Computed values

With DFT-r2SCAN, we obtain for Hf2AlSi in Amm2 a permittivity at 633 nm (ε1) of 4.8 and a permittivity at 633 nm (ε2) of 17.
Calculations on calcium nickel germanide (CaNi₃Ge₂) in P6₃/mmc with DFT-r2SCAN yield a permittivity at 633 nm (ε1) of -3.2 and a permittivity at 633 nm (ε2) of 12.